Crystal; Case; Functional; Remark; Result
α-cristobalite SiO2(101) surface with 4.9 single silanol groups per nm²; band of the O-H stretch of OH bonded to Si (one mode per cell) at the reacting site after the step O-H* + SiH3(NiPr2) → O-SiH3* + HNiPr2, 1.6 nm² cell; rev-vdW-DF2; "such values missed their lab check in r2SCAN+rVV10; the product may have lower forms"; harmonic wavenumber 3676 cm-1
silicon (100)-(2×1) surface with one NH2 group and one hydrogen atom per dimer and the groups lined up on one side of the row; band of the antisymmetric N-H stretch of NH2 bonded to Si (2 modes per cell) at the reacting site after the step N-H* + HfCl4 → N-HfCl3* + HCl, 1.2 nm² cell; PBEsol; the product may have lower forms; harmonic wavenumber (intensity-weighted mean) 3504 cm-1
beta-Si3N4; Ti–H defect pair (Ti_Si–H_i), charge -1, Cs symmetry, local vibrational mode: the 3rd highest of 8; PBEsol at r2SCAN's lattice; -; harmonic wavenumber 1340 cm-1